Computed values

At the rev-vdW-DF2 level, loss of one H atom from adsorbed CH3CH(CH3)NH2 to the surface, forming CH3CH(CH3)NH* and H*, on Al-terminated Ni2Al3(10-11) (remark: this method missed its lab check) shows a barrier height from the adsorbed reactant to the transition state of 0.81 eV and an apparent activation energy relative to the gas-phase reactant of -0.55 eV. According to optB88-vdW//rev-vdW-DF2, the reaction AlH3(N(CH3)3)* → AlH2(N(CH3)3)* + H* on Al-terminated RuAl(100) precovered with 7.4 CO per nm² (in-plane cell area 1.07 nm²) (remark: the same calculation in rev-vdW-DF2 missed its lab check on clean surfaces' barriers) has a barrier height from the adsorbed reactant to the transition state of 1.17 eV, an apparent activation energy relative to the gas-phase reactant of -1.38 eV and a coverage-induced shift of the transition-state energy from its clean-surface value, both relative to the gas phase of -0.17 eV. At the r2SCAN+rVV10//rev-vdW-DF2 level, the reaction Ta(CH3)3Cl2* → Ta(CH3)2Cl2* + CH3* on Al-terminated Al3Ta(110) precovered with 5.0 C2H5 per nm² (in-plane cell area 1.4 nm²) (remark: the same calculation in rev-vdW-DF2 missed its lab check on clean surfaces' barriers; the barrier may be too high, as the path starts above the reactants' lowest state; a lower path may have been missed; DFT didn't follow the whole path) shows a barrier height from the adsorbed reactant to the transition state of 1.51 eV and an apparent activation energy relative to the gas-phase reactant of 1.04 eV. At the RPBE//rev-vdW-DF2 level, the surface reaction NbBr5_ad → NbBr4_ad + Br_ad on Si-terminated NbSi2(10-12) in the presence of 5.2 coadsorbed I per nm² (in-plane cell area 1.53 nm²) (remark: an adsorbed state may be short-lived; the saddle has no imaginary mode on a rigid slab; the surface itself rearranges; the layer rearranges into a higher form than its reference, and a lower one may exist; the reactant is unbound in this method, so this means little) shows a barrier height from the adsorbed reactant to the transition state of 2.93 eV. At the optB88-vdW//rev-vdW-DF2 level, the step C2H5* → CH3* + CH2* on the (001) surface of η2-CuAl (b < c < a) with Al/Cu termination (remark: the same calculation in rev-vdW-DF2 missed its lab check) shows a barrier height from the adsorbed reactant to the transition state of 2.36 eV. According to r2SCAN+rVV10//rev-vdW-DF2, the elementary step CH2CH* + * → C2H2* + H* on Rh(100) (remark: the same calculation in rev-vdW-DF2 missed its lab check) has a barrier height from the adsorbed reactant to the transition state of 0.09 eV. At the optB88-vdW//rev-vdW-DF2 level, the surface reaction SiHI2_ad → SiI2_ad + H_ad on Si-terminated Mo3Si(110) in the presence of 14.8 coadsorbed F per nm² (in-plane cell area 1.35 nm²) (remark: the same calculation in rev-vdW-DF2 missed its lab check on clean surfaces' barriers; the surface itself rearranges; the layer rearranges into a higher form than its reference, and a lower one may exist; the layer has a lower arrangement that the search missed; may include a further rebuilding of the surface) shows a barrier height from the adsorbed reactant to the transition state of 0.53 eV. According to rev-vdW-DF2, the reaction Ru(PhEt)* → Ru(cyclo[C(CH2CH2)CHCHCHCHCH])* + H* on Ru(10-15) precovered with 13.3 O per nm² (1.35 nm² cell, PhEt: ethylbenzene) (remark: this method missed its lab check on clean surfaces' barriers; the surface itself rearranges; the search may have missed a lower arrangement of the layer) has a barrier height from the adsorbed reactant to the transition state of 2.22 eV. According to optB88-vdW//rev-vdW-DF2, the SiCl4* → SiCl3* + Cl* elementary reaction on Si-terminated TaSi2 ((10-12) facet) with an Cl precoverage of 7.9 per nm² (in-plane cell area 1.53 nm²) (remark: the same calculation in rev-vdW-DF2 missed its lab check on clean surfaces' barriers; the surface itself rearranges; the layer rearranges into a lower form than its reference; the layer has a lower arrangement that the search missed; the barrier may be too high, as the path starts above the reactants' lowest state; counts from the reactant's rearranged layer; the top may be too high, as its layer is in a higher form than the reactant's; may include a further rebuilding of the surface; DFT didn't follow the whole path) has a barrier height from the adsorbed reactant to the transition state of 2.18 eV. At the r2SCAN+rVV10//rev-vdW-DF2 level, MoI4* → MoI3* + I* on Si-terminated tetragonal MoSi2(112) with 16.9 preadsorbed Si atoms/nm² (in-plane cell area 1.24 nm²) (remark: the same calculation in rev-vdW-DF2 missed its lab check on clean surfaces' barriers; the surface itself rearranges; the layer rearranges into a lower form than its reference; the layer has a lower arrangement that the search missed; counts from the reactant's rearranged layer) shows a barrier height from the adsorbed reactant to the transition state of 0.26 eV. At the optB88-vdW//rev-vdW-DF2 level, the reaction Zn(C2H5)2* → Zn(C2H5)* + C2H5* on Mo(110) precovered with 5.3 Br per nm² (1.12 nm² cell) (remark: the same calculation in rev-vdW-DF2 missed its lab check on clean surfaces' barriers; the layer rearranges into a higher form than its reference, and a lower one may exist) shows a barrier height from the adsorbed reactant to the transition state of 0.07 eV, an apparent activation energy relative to the gas-phase reactant of -1.13 eV and a coverage-induced shift of the transition-state energy from its clean-surface value, both relative to the gas phase of 0.56 eV. According to r2SCAN+rVV10//rev-vdW-DF2, *Al(CH3)3 decomposition to *Al(CH3)2 + *CH3 over the Al-terminated (110) facet of Al3Ti already covered by 8.6 Br adatoms per nm² (in-plane cell area 1.4 nm²) (remark: the same calculation in rev-vdW-DF2 missed its lab check on clean surfaces' barriers; the surface itself rearranges; the layer rearranges into a lower form than its reference; an adsorbed state may be short-lived; it may split as it lands; the layer has a lower arrangement that the search missed; counts from the reactant's rearranged layer; the top may be too high, as its layer is in a higher form than the reactant's; may include a further rebuilding of the surface) has a barrier height from the adsorbed reactant to the transition state of 0.76 eV. At the rev-vdW-DF2 level, the formation of CH3C(CH3)NC(CH3)N* and H* from CH3CH(CH3)NC(CH3)N* on the Al/Ni-terminated NiAl(110) slab with Al preadsorbed at an areal density of 12.8 nm⁻² (in-plane cell area 0.94 nm²) (remark: this method missed its lab check on clean surfaces' barriers; the surface itself rearranges) shows a barrier height from the adsorbed reactant to the transition state of 1.52 eV, a transition-state energy relative to the separately adsorbed products of 0.43 eV and a coverage-induced shift of the transition-state energy from its clean-surface value, both relative to the gas phase of -0.32 eV. According to rev-vdW-DF2, H–O bond cleavage in adsorbed OH, leaving H* and O*, on CoSi2(110) with mixed Co/Si termination (remark: this method missed its lab check) has a barrier height from the adsorbed reactant to the transition state of 0.83 eV. At the optB88-vdW//rev-vdW-DF2 level, SiF4(ads) → SiF3(ads) + F(ads) on Si-terminated IrSi(011), axes b < a < c, at an Si precoverage of 15.3 nm⁻² (in-plane cell area 1.57 nm²) (remark: the same calculation in rev-vdW-DF2 missed its lab check on clean surfaces' barriers; the surface itself rearranges; the layer is metastable; DFT didn't follow the whole path) shows a barrier height from the adsorbed reactant to the transition state of 0.64 eV, a transition-state energy relative to the separately adsorbed products of 2.14 eV and an apparent activation energy relative to the gas-phase reactant of 0.31 eV. At the rev-vdW-DF2 level, CH3CH2CH2* dissociation to CH3CH2CH* + H* on the Ti5Si3(0001) surface exposing both Si and Ti (remark: this method missed its lab check; the program warned about an electronic state; the barrier may be too low, as DFT didn't follow the whole path) shows a barrier height from the adsorbed reactant to the transition state of 0.98 eV.